Simulation summary

Crystal & Space group & Case & experimental value & Functional & Remark & Result \\
\hline
Ni₂PtCu₃ & P3m1 & - & - & EAM (force field) & - & Voigt–Reuss–Hill shear modulus 54.93 GPa; aggregate Young's modulus Y (VRH) 146.5 GPa; elastic stiffness coefficient c11 244.8 GPa; elastic stiffness coefficient c12 114.0 GPa; elastic stiffness coefficient c13 86.57 GPa; elastic stiffness coefficient c33 258.0 GPa \\
ZnCo₂Fe & Fm-3m & - & - & DFT (r2SCAN) & - & mean density of states in a window of roughly ±0.2 eV centred on EF 0.853 states/eV per atom; average Fermi velocity 3.046 10⁵ m/s; spin polarisation near the Fermi level -62.80 %; maximum spin magnetic moment on a single atom 2.887 μB \\
CaSrAsBr & R3m & - & - & DFT (r2SCAN) & - & lattice parameter a 4.437 Å; cell parameter along the c axis 21.71 Å; density 3.803 g cm⁻³; avg. NN distance rNN 3.044 Å \\
10H-ZnS & P63mc & -1.6% biaxial strain in the (0001) plane & unstrained ZnS (β, F-43m): band gap 3.6 eV (0 K) & hybrid DFT (HSE06) & - & calculated band gap 3.4 eV \\
GaNbF₆ & P312 & +1.6% biaxial strain in the (0001) plane, other dimensions held & - & DFT (PBEsol) & without LO-TO splitting & highest phonon wavenumber at q = 0 (without LO–TO splitting) 649 cm^-1 \\
RhV & Pm-3m & on the lattice of VCo & - & hybrid DFT (HSE06) & - & magnetization M 1.0 μ_B/atom \\
Sn₂ZrS₃Se₃ & P3m1 & - & - & optB88-vdW & - & effective mass of electrons 0.46 m0 \\
MgSr₂BaO & P4/mmm & - & - & SevenNet-0 (machine-learned potential) & - & volume per atom 32 Å³ per atom \\
Al₂GaScN₄ & Cmmm & +2.4% uniaxial strain along [100], other dimensions held & - & TM & - & energy relative to the unstrained structure 7.544 meV/atom; σ_uniaxial (tensile > 0) 10.85 GPa \\
AgY₅ & P4/mmm & - & - & DFT (LDA) & - & mean density of states in a window of roughly ±0.2 eV centred on EF 1.379 states/eV per atom \\
In₅P₂Bi₃ & I-4m2 & - & - & DFT (r2SCAN) & - & volume per atom 33 Å³ per atom \\
W₂NbB₆ & R-3m & - & - & DFT (r2SCAN) & - & formation energy -0.3 eV atom⁻¹ \\
YScInAl & P4mm & - & - & DFT (r2SCAN) & - & volume per atom 23 Å³ per atom \\
Ag₂Cu₃Ni & P-3m1 & +2% uniaxial strain along [0001], other dimensions held & - & OFR2 & - & mean density of states in a window of roughly ±0.2 eV centred on EF 0.469 states/eV per atom; energy relative to the unstrained structure 3.611 meV/atom; σ_uniaxial (tensile > 0) 4.288 GPa \\
Ni₃CoTa₂ & R-3m & - & - & SevenNet-l3i5 (machine-learned potential) & - & formation energy -0.3 eV atom⁻¹ \\
Sn₂Rh & Fm-3m & - & - & PET-MAD-S 1.6 (machine-learned potential) & - & compression modulus 98 GPa \\